Within r2SCAN+rVV10, an Ir2P(111)/ZrSe2(0001) junction is found to have a d_min (film–substrate) of 2.47 angstrom and an interface dipole potential step ΔV of -0.28 eV.
interstitial O at the PtSi(110)/Si(111) interface (at a coverage of 0.65 × 10¹⁴ atoms cm⁻²) was studied in DFT (r2SCAN) (remark: another sort of site lies lower; an idealized interface; this method failed its lab check), where its solute segregation energy ΔE_seg referenced to a bulk-like site in Si equals -1.13 eV, its segregation energy from bulk PtSi equals -3.16 eV and its change in electron barrier height upon doping equals 0.00 eV.
Within r2SCAN with HSE06 band edges, BeNb on amorphous HfO2 (remark: a learned potential made the glass; doubtful) is found to have a p-type Schottky barrier of 4.257 eV.
Within r2SCAN+rVV10 with HSE06 band edges, a film of Cu(111) on β-silicon nitride-type Si3N4(10−10) is found to have an n-type Schottky barrier of 3.76 eV.
Within r2SCAN+rVV10, P4mm BaTiO3(110) on P31c Si3N4(10-10) is found to have an interfacial work of separation of 2.75 J/m^2, a d_min (film–substrate) of 1.67 angstrom and an interface dipole potential step ΔV of -3.22 eV.
Within r2SCAN+rVV10, a Gd2Ti2O7(110)/cubic CdSe(110) junction is found to have an interfacial work of separation of 0.60 J/m^2, a d_min (film–substrate) of 2.27 angstrom and an interface dipole potential step ΔV of -1.62 eV.
a Nb3Sn(110)/FeAs2(010) junction was studied in r2SCAN+rVV10, where its d_min (film–substrate) equals 2.43 angstrom and its interface dipole potential step ΔV equals -1.25 eV.
Within r2SCAN+rVV10 with HSE06 band edges, 1L-PbFI/1L-MoSTe is found to have a conduction band offset Ec(top layer) − Ec(bottom layer) of -0.899 eV.
Within r2SCAN+rVV10 with HSE06 band edges, SrCaSn(101) on top of PtS(110) is found to have a valence band offset Ev(film) − Ev(substrate) of 0.74 eV and a conduction band offset Ec(film) − Ec(substrate) of -0.20 eV.
V2B3 on β-Ga2O3(010) was studied in DFT (r2SCAN), where its areal energy density of the interface equals 2.30 J/m^2.
Within r2SCAN with HSE06 band edges, Tm on AlGaAs2(001) (remark: this method failed a lab check: a barrier's change between two contacts on one III–V crystal; this method failed a lab check: a barrier's change between two nitrides or other such compounds on Si or Ge; 4f levels left out) is found to have an n-type Schottky barrier of 0.36 eV and a p-type Schottky barrier of 1.38 eV.
Within r2SCAN+rVV10, a film of Ni(111) on Pd2Si(10−11) (remark: this method failed its lab check) is found to have an interfacial work of separation of 3.14 J/m^2, an effective work of adhesion min(W_sep, 2γ_metal) of 3.14 J/m^2 and an equilibrium wetting angle θeq of 74 deg.
Within r2SCAN with HSE06 band edges, HfN on ZnO(10-10) (remark: this method failed its lab check) is found to have an n-type Schottky barrier of -0.20 eV and a p-type Schottky barrier of 2.70 eV.
the CoSi2(111)/CuGaSe2(101) contact was studied in r2SCAN+rVV10 with HSE06 band edges (remark: this method failed a lab check: a barrier's change between two metals on one substrate), where its n-type Schottky barrier equals 0.54 eV and its p-type Schottky barrier equals 0.82 eV.
Within r2SCAN+rVV10 with HSE06 band edges, the ScAl3(100)/InGaSb2(001) [zincblende (100)] contact (remark: this method failed a lab check: a barrier's change between two metals on one substrate) is found to have an n-type Schottky barrier of -0.06 eV and a p-type Schottky barrier of 0.17 eV.
R-3m AgScO2(0001) on R3m MoS2(0001) was studied in r2SCAN+rVV10 with HSE06 band edges, where its valence band offset Ev(film) − Ev(substrate) equals 0.53 eV and its conduction band offset Ec(film) − Ec(substrate) equals 2.65 eV.
Within r2SCAN+rVV10, a Sb2Te3(0001)/CsH(100) junction is found to have an interfacial work of separation of 0.23 J/m^2, a d_min (film–substrate) of 3.79 angstrom and an interface dipole potential step ΔV of 1.36 eV.
Within HSE06+SOC, the GaAs1−xSbx (x = 0.5)–InxAl1−xAs (x = 0.5) heterointerface on In0.5Ga0.5As(001) is found to have a conduction band offset Ec(second layer) − Ec(first layer) of 0.009 eV, a valence band offset Ev(first layer) − Ev(second layer) of 0.679 eV, a calculated energy gap of the first layer of 0.759 eV and a calculated energy gap of the second layer of 1.448 eV.
ZnSiAs2(110) on top of AlInP2(112) [zincblende (110)], lattice match 3 was studied in hybrid DFT (HSE06) (remark: not checked against measurements), where its valence band offset Ev(film) − Ev(substrate) equals 0.50 eV and its conduction band offset Ec(film) − Ec(substrate) equals 0.01 eV.
1L HfS2 contacted by TiSe2 was studied in r2SCAN+rVV10, where its unrelaxed work of separation W_sep equals 0.266 J/m^2, its monolayer–substrate separation equals 3.251 angstrom, its WF of the contact equals 5.512 eV and its change in E_vac after adding the 2D layer equals -0.030 eV.
a Ba3SnO(100)/ZnSnAs2(100) junction was studied in r2SCAN+rVV10 (remark: this method failed a lab check: work of separation), where its interfacial work of separation equals 1.44 J/m^2.
Within r2SCAN+rVV10 with HSE06 band edges, a film of Ir(001) on La-terminated La2SiO5(010) is found to have an n-type Schottky barrier of 3.06 eV.
a film of Cd(0001) on TiB(210) was studied in r2SCAN+rVV10, where its interfacial work of separation equals 2.03 J/m^2, its effective work of adhesion min(W_sep, 2γ_metal) equals 0.92 J/m^2, its equilibrium wetting angle θeq equals 0 deg and its equilibrium interfacial distance d0 equals 2.11 angstrom.
a film of Ag(111) on TeO2(101) was studied in r2SCAN+rVV10 with HSE06 band edges, where its n-type Schottky barrier equals 1.38 eV.